First-principles data

DD-PBE0 on HSE06 geometries predicts that a Pd substitutional on Al (Pd_{Al}) in w-aluminum nitride (charge +1, spin 1, about C3v symmetry, nucleus: Pd with 4 N at 2.00 to 2.05 Å, part of the defect and with the most spin) (remark: transition-metal guests' couplings missed their lab check; the orbital term is left out, and may be large) has a Pd-105 anisotropic hf coupling b (A_parallel = a_iso + 2b) of 25.0 MHz.